Calculated properties

- AgAsO4 in C2/c: r2SCAN electrons per atom (filled shells, O 2p) 4.9, band centre from the valence band top (filled shells, O 2p) -2.45 eV
- Ho2Sn2O7 (holmium stannate) in No. 227: r2SCAN bulk over shear modulus 1.82, longitudinal sound speed 6.39 km/s, transverse sound speed 3.60 km/s, mean sound speed 4.00 km/s, Debye temperature 512 K, minimum lattice thermal conductivity 1.4 W/(m K)
- KWF5 in No. 15: r2SCAN+U sizes of spin moments (with spin-orbit coupling, W) 0.87 μB
- Na2PbMgF6 in No. 146: r2SCAN+SOC valence spin splitting 2 meV, conduction spin splitting 21 meV, conduction spin splitting coefficient α 0.22 eV Å
- Gd5Pd2O12 in No. 12: r2SCAN mean Bader basin volume (Gd) 14.6 Å³, mean Bader basin volume (Pd) 10.5 Å³, mean Bader basin volume (O) 13.7 Å³
- AuSO4 (gold(II) sulfate) in No. 2: r2SCAN+rVV10 field gradient Vzz (S) -4.93 ×10²¹ V/m², field gradient's asymmetry (S) 0.43, quadrupole coupling size (S) 8.28 MHz, highest NQR line (S) 4.27 MHz
- V4Cr3 in No. 166: r2SCAN absorption of a small sphere in water (400 to 700 nm) 9.4 μm²/μm³, absorption of a small sphere in water (700 to 1350 nm) 3.9 μm²/μm³
- Ag3Cu2F7 in No. 139: r2SCAN+U field gradient Vzz (Cu) 29.0 ×10²¹ V/m², field gradient's asymmetry (Cu) 0.00, quadrupole coupling size (Cu) 154 MHz, highest NQR line (Cu) 77.2 MHz
- NiAlS2 in No. 24: r2SCAN electron mass (along a) 1.7 m_e, electron mass (along b) 3.0 m_e, electron mass (along c) 4.9 m_e
- Sn8Sb3 in No. 166: r2SCAN+rVV10 formation energy 0.04 eV per atom
- V4RuRh4 in I4/mmm: r2SCAN nearest neighbours (V–Ru) 2.53 Å, nearest neighbours (V–Rh) 2.64 Å
- Cu2Al5 in No. 15: r2SCAN interband ε2 (3 eV) 15, interband ε2 (5 eV) 3.5
- CoBe3 in No. 139: r2SCAN states at the Fermi level per eV per atom of its element (Co 3d) 0.13
- Zr2MnAl3 in No. 166: r2SCAN quadrupole coupling size (Mn) 6.11 MHz, highest NQR line (Mn) 1.75 MHz, field gradient Vzz (Al) -1.76 ×10²¹ V/m², field gradient's asymmetry (Al) 0.32, quadrupole coupling size (Al) 6.23 MHz, highest NQR line (Al) 1.83 MHz
- C28H32N2O4S4 in No. 2: r2SCAN+SOC valence spin splitting 0.00 meV, valence spin splitting coefficient α 0.00 eV Å, conduction spin splitting 0.00 meV, conduction spin splitting coefficient α 0.00 eV Å
- TlSc2PuO8 in No. 65: r2SCAN shifted to the HSE06 gap refractive index at 589 nm (along a) 2.57, refractive index at 589 nm (along b) 2.37, refractive index at 589 nm (along c) 2.51